First-principles data

When InB3N4 [P-6m2] is calculated with LDA (remark: doubtful), the density of states N(E) averaged over approximately E_F ± 0.2 eV is 0.101 states/eV per atom.
When WCrB8 [C2/m] (-4.5% biaxial strain in the (100) plane) is calculated with RPBE, the density of states N(E) averaged over approximately E_F ± 0.2 eV is 0.101 states/eV per atom.
We ran PBEsol on Li2SmNd [Fm-3m] and found that its density of states N(E) averaged over approximately E_F ± 0.2 eV is 4.316 states/eV per atom, its average Fermi velocity is 0.740 10⁵ m/s, its spin polarisation in the vicinity of the Fermi level is 80.56 % and its largest local magnetic moment (spin contribution) is 5.963 μ_B.
We ran PBEsol on Mn3Al [I4/mmm] and found that its density of states N(E) averaged over approximately E_F ± 0.2 eV is 0.953 states/eV per atom, its average Fermi velocity is 2.581 10⁵ m/s, its spin polarisation in the vicinity of the Fermi level is -48.45 % and its largest local magnetic moment (spin contribution) is 2.451 μ_B.
We ran rev-vdW-DF2 on TaNiAl2 [I4/mmm] and found that its density of states N(E) averaged over approximately E_F ± 0.2 eV is 0.862 states/eV per atom and its average Fermi velocity is 2.599 10⁵ m/s.
We ran PBE+U on Sr2NbTiO6 [P4/mmm] and found that its density of states N(E) averaged over approximately E_F ± 0.2 eV is 0.181 states/eV per atom.
We ran r2SCAN on Cu3Au-type TiZn3 and found that its density of states N(E) averaged over approximately E_F ± 0.2 eV is 0.749 states/eV per atom and its average Fermi velocity is 3.745 10⁵ m/s.
When MgCdNF [P3m1] (on the lattice of MgZnNF) is calculated with PBEsol (remark: doubtful), the density of states N(E) averaged over approximately E_F ± 0.2 eV is 0.117 states/eV per atom.
When SbAl2BN4 [Cm] (at 5 GPa) is calculated with optB88-vdW, the density of states N(E) averaged over approximately E_F ± 0.2 eV is 0.111 states/eV per atom.
When Ge2SiC [Pmm2] (+2% uniaxial strain along [010]) is calculated with PBE, the density of states N(E) averaged over approximately E_F ± 0.2 eV is 0.219 states/eV per atom, the average Fermi velocity is 8.917 10⁵ m/s, the strain energy is 3.033 meV per atom and the uniaxial normal stress (compression negative) is 2.865 GPa.
We ran LDA on AuAlTeSe [P4/nmm] (-1% biaxial strain in the (001) plane) and found that its density of states N(E) averaged over approximately E_F ± 0.2 eV is 0.231 states/eV per atom.
When Fe2Co3Pt3 [P-4m2] (+4.5% shear strain between [001] and [100]) is calculated with PBEsol, the density of states N(E) averaged over approximately E_F ± 0.2 eV is 0.846 states/eV per atom, the spin polarisation in the vicinity of the Fermi level is -43.51 %, the largest local magnetic moment (spin contribution) is 2.953 μ_B, the strain energy is 11.27 meV per atom and the shearing stress (τ) is 6.308 GPa.
When CuInO2 [P4mm] is calculated with PBE, the density of states N(E) averaged over approximately E_F ± 0.2 eV is 0.375 states/eV per atom and the average Fermi velocity is 4.858 10⁵ m/s.
When Al2Mo [Fmmm] is calculated with r2SCAN, the density of states N(E) averaged over approximately E_F ± 0.2 eV is 0.528 states/eV per atom and the average Fermi velocity is 6.512 10⁵ m/s.
When θ-Al2Cu [I4/mcm] (+3% biaxial strain in the (001) plane, other dimensions held) is calculated with optB86b-vdW (remark: doubtful: the k-mesh, or the interpolation on it, may be too coarse), the density of states N(E) averaged over approximately E_F ± 0.2 eV is 0.335 states/eV per atom.
We ran LDA on CoNiAl [Cm] (-2% biaxial strain in the (001) plane) and found that its density of states N(E) averaged over approximately E_F ± 0.2 eV is 1.063 states/eV per atom, its spin polarisation in the vicinity of the Fermi level is -9.67 % and its largest local magnetic moment (spin contribution) is 0.284 μ_B.